Simulation summary

Calculations on ordered SrHf0.5Zr0.5O3 (Pmna, No. 53) with GGA-PBE yield a V/N of 14.1 Å3/atom. With GGA-PBEsol, we obtain for a thin (0001)-oriented layer of indium oxide (In2O3) (~10 Å thick, outermost In replaced by Ga) an IP of 7.10 eV. Calculations on zinc-blende copper(I) chloride with GGA-PBE yield a calculated max. energy gap near EF of 0.603 eV and a calculated E_gap (HOMO-LUMO) of 0.603 eV. Experimentally, it has a band gap of 3.4 eV (sphalerite, 4.2 K, direct). With GGA-PBEsol, we obtain for AuInTe2 (P3m1, No. 156) a θD from elastic constants of 129.7 K. Calculations on CHf2N2Zr(010) (Imm2, No. 44) (4.5 Å slab) with GGA-PBEsol yield a WF of 2.55 eV. With r²SCAN, we obtain for the neutral Ga vacancy (V_{Ga}) (site 1 of 2) in BiGa2Se4 (P4/nnc, No. 126) (vs. pure elements, 28 atoms/cell) (remark: doubtful: the cell's symmetry or starting geometry may have kept it from a lower structure) a defect formation enthalpy ΔHf of 4.79 eV. Calculations on InPd2Sb(100) (Pmn2_1, No. 31) (7.9 Å slab) with GGA-PBEsol yield a near-Fermi-level density of states (DOS, window half-width ≈ 0.2 eV) of 0.389 states/eV per atom. Calculations on AlGaInP3(010) (Cm, No. 8) (6.0 Å slab) with GGA-PBE yield an E_vac − E_CBM of 4.79 eV. Calculations on a Pb dopant on a Zr site (Pb_{Zr}) in rock-salt zirconium nitride (Fm-3m, No. 225) (1 of 16 replaced) with WC yield a near-Fermi-level density of states (DOS, window half-width ≈ 0.4 eV) of 0.302 states/eV per atom. With GGA-PBE, we obtain for Hf2Pd (I4/mmm, No. 139) a near-Fermi-level density of states (DOS, window half-width ≈ 0.2 eV) of 0.596 states/eV per atom and a mean magnitude of the group velocity on the Fermi surface of 4.819 10⁵ m/s. With GGA-PBE, we obtain for a two-dimensional (2D) nanosheet of HfSe6Sn2 (C2/m, No. 12) (1L) an E_vac − E_CBM of 5.57 eV. Calculations on an O dopant on a F site (O_{F}) in silver bifluoride (AgHF2) (R-3m, No. 166) (1 of 16 replaced) with r²SCAN yield a net spin magnetization integrated over the cell of 1 Bohr magnetons and a largest atomic spin magnetic moment of 0.181 Bohr magnetons.